Computed values

We ran r2SCAN+rVV10 on a shorted metal-ferroelectric-metal structure of Pca2_1 Hf0.5Zr0.5O2(001) with Ti-terminated TiN(111) as top and bottom electrodes (N = 8 cation planes, ordered alloy, strained rock-salt TiN fitted to the film, atomically sharp single-domain model, polarization referenced to cubic fluorite, Ta replacing the electrode metal in the plane touching the top interface, polarization directed toward the top interface) (remark: not checked against measurements; the reference film became distorted at an interface) and found that its n-type barrier-height shift at the top interface compared with the unmodified one is 0.94 eV. When a ferroelectric o-phase (Pca21) Hf0.5Zr0.5O2 (001) layer between two grounded W (110) contacts (8-cation-plane ordered-alloy film, bcc W electrodes strained to the film's in-plane lattice, abrupt monodomain model, P referenced to cubic fluorite, top electrode's interfacial plane replaced by Ta, polarization directed away from the top interface) is calculated with LDA on r2SCAN+rVV10 geometries (remark: not checked against measurements), the n-type barrier-height shift at the top interface compared with the unmodified one is -0.15 eV.